compound	symmetry	case	functional	remark	result
Cr2PBr2I	#25	-	r2SCAN+rVV10	-	density of states within about 0.2 eV of the Fermi level 0.263 states/eV per atom; spin polarisation near the Fermi level 100 %; largest spin moment on one atom 3.419 μB
ordered Sn0.25Si0.25Ge0.5	#156	uniaxial strain ∥ [11-20]: +3%, transverse dimensions constant	GFN1-xTB (tight binding)	-	energy relative to the unstrained cell 6.480 meV/atom; uniaxial stress, positive in tension 2.635 GPa
WSeTe	-	freestanding sheet, both in-plane lattice constants changed by -1%	GGA-PBEsol	-	hole mass (harmonic mean over directions) 0.567 m_e; energy relative to the unstrained cell 3.098 meV/atom; mean in-plane stress, positive in tension -1.427 N/m
GeScSbTe4	-	freestanding sheet	PBE+rVV10L	doubtful	ionization potential 5.74 eV
NaLaHfTiO6	#216	-	GGA-PBEsol	doubtful	mean electron effective mass 0.60 electron masses
CdPbAsCl	#156	-	r²SCAN	-	density of states within about 0.2 eV of the Fermi level 0.208 states/eV per atom
HfGe2SiO8	#6	-0.8% isotropic strain within the (001) plane	r2SCANh	doubtful: it includes the strain energy of another functional's geometry	energy relative to the unstrained cell -0.323 meV/atom
BaPbH4	#187	-	DFT-LDA	-	volume 13.6 Å³ per atom
BiMnMoO6	C2	-	PBE+U	-	formation energy -1.88 eV per atom
TiW3C2	#194	-	GGA-PBE	doubtful: it includes the strain energy of another functional's geometry	formation energy 0.11 eV per atom
ordered Si0.5Sn0.5	#225	-	SCAN	doubtful: it includes the strain energy of another functional's geometry	energy relative to the R-3m structure 213.9 meV/atom
Cs2AgSbBr6	P4/mmm	P4/mmm order with 33% unlike pairs	r²SCAN	doubtful: it includes the strain energy of another functional's geometry	energy relative to the Fm-3m order 48.56 meV/atom